InGaZnO₄ (amorphous, low density, 4.75 g/cm³), O atom (bonded to 1 In and 2 Ga; 3.58 Å from the defect) at an O vacancy (charge +2; the missing O was bonded to 1 In and 2 Zn; nearest metals In at 2.3 Å, Zn at 2.5 Å, Zn at 2.8 Å, Ga at 3.2 Å and Ga at 3.4 Å); LAK on r2SCAN geometries (remark: such values missed their lab check; a learned potential made the glass); quadrupole coupling C_Q of ¹⁷O 4.06 MHz